First-principles data

| crystal | symmetry | theory | bulk modulus [GPa] |
|---|---|---|---|
| Ba2SnS5 | P21/c | r2SCAN+rVV10 | 37 |
| lead oxide (Pb₂O₃) | Cmcm, #63 | r2SCAN+rVV10 | 85 |
| lanthanum tantalum oxide (La₃TaO₇) | Cmmm, #65 | r²SCAN | 148 |
| UB₄O₈ | C2/c, #15 | r2SCAN+U | 168 |